{"formula": "Sc2SiGeO7", "sg": "Cm", "case": "-1.5% equibiaxial strain in (001)", "xc": "PET-OMat-S (machine-learned potential)", "cell volume per atom [Å³/atom]": 12}
{"formula": "NaAlSn2O6", "sg": "R3", "xc": "SCAN", "cell volume per atom [Å³/atom]": 11}
{"formula": "Y2Ir3Cu", "sg": "R-3m", "xc": "DFT (LDA)", "cell volume per atom [Å³/atom]": 17}
{"formula": "GeSi10C", "sg": "P3m1", "case": "-2% equibiaxial strain in (0001)", "xc": "DFT-PBEsol", "cell volume per atom [Å³/atom]": 18}
{"formula": "Tl2AlH5", "sg": "P4/mmm", "xc": "DFT (LDA)", "cell volume per atom [Å³/atom]": 14}
{"formula": "MgAg2Al2", "sg": "C2/m", "xc": "DFT (LDA)", "cell volume per atom [Å³/atom]": 17}
{"formula": "WS2O", "sg": "P6/mmm", "xc": "PET-MAD-S 1.6 (machine-learned potential)", "cell volume per atom [Å³/atom]": 22}
{"formula": "Mg3SrO4", "sg": "Cmmm", "xc": "rigid-ion Morse (force field)", "cell volume per atom [Å³/atom]": 11}
{"formula": "ordered K0.5Na0.5CaClBr2", "sg": "Amm2", "xc": "DFT-PBEsol", "cell volume per atom [Å³/atom]": 28}
{"formula": "WNi2", "sg": "Immm", "xc": "hybrid DFT (HSE06)", "cell volume per atom [Å³/atom]": 12}
{"formula": "vacancy-ordered double perovskite Cs2ZrBr6", "xc": "DFT (r2SCAN)", "cell volume per atom [Å³/atom]": 37}
{"formula": "ordered Mg0.2Cd0.8Se", "sg": "I-4", "xc": "r2SCAN+SOC", "cell volume per atom [Å³/atom]": 28}